Formula & Symmetry & System & Functional & Remark & Substitution energy [eV] \\
\hline
infinite-layer CaCuO$_2$ & - & Ag$_\text{Ca}$, 1 in 8 & SOGGA & - & 6.62 \\
zinc blende gallium antimonide & F$\bar{4}$3m & Pt$_\text{Ga}$, 1 in 16 & PBEsol & doubtful: it includes the strain energy of another functional's geometry & 0.83 \\
Mg$_2$IrZn$_2$ & C2/c & Au$_\text{Zn}$, 1 in 12 & r2SCAN & - & -0.30 \\
Ga$_6$P$_2$AsSb$_3$ & P3m1 & Se$_\text{Sb}$ (site 2 of 3), 1 in 9 & vdW-DF & doubtful: it includes the strain energy of another functional's geometry & -0.66 \\
BaH$_2$O$_7$Br$_2$ & C2/c & S$_\text{O}$ (site 4 of 4), 1 in 14 & HSE06 & - & 1.98 \\
β-bismuth tantalate & - & Ru$_\text{Ta}$ (site 1 of 2), 1 in 4 & BLYP & doubtful: it includes the strain energy of another functional's geometry & 7.70 \\
Mn5Si3-type pentatitanium trisilicide & - & Pt$_\text{Si}$, 1 in 12 & r2SCAN+SOC & doubtful: it includes the strain energy of another functional's geometry & 0.43 \\
Li$_4$TeO$_5$ & P$\bar{1}$ & Pb$_\text{Li}$ (site 2 of 5), 1 in 16 & PBEsol & - & 4.75 \\
CuPN$_2$ & I$\bar{4}$2d & Ge$_\text{N}$, 1 in 16 & r2SCAN+D3(BJ)+SOC & doubtful: it includes the strain energy of another functional's geometry & 4.67 \\
β-zirconium monosilicide & - & Ga$_\text{Si}$, 1 in 12 & PBEsol & - & 0.44 \\
TaRuB & Pmma & Nb substituting for Ta (11-fold site), 1 in 12 & r2SCAN & doubtful: the cells may differ in a second way, such as a distortion that only some of them made, so their differences needn't come from the stated change & 0.06 \\
Y$_6$AsN$_2$S$_2$ & C2/m & Ti$_\text{Y}$ (site 1 of 2), 1 in 24 & HSE06 & doubtful: it includes the strain energy of another functional's geometry & 1.73 \\